## BaMgCu in P4/nmm, on the lattice of BaMgAu
DFT (LDA) results
density of electronic states g(E) within roughly 0.2 eV on either side of the Fermi level: 0.801 states/eV per atom

## cubic BaO₆Pb₂Ti in F-43m
DFT-HSE06 results
density: 8.431 g/cm^3
average nearest-neighbor distance: 2.161 Å
a-axis length: 8.183 Å
average Ba-site bond length (12 nearest neighbors): 2.895 Å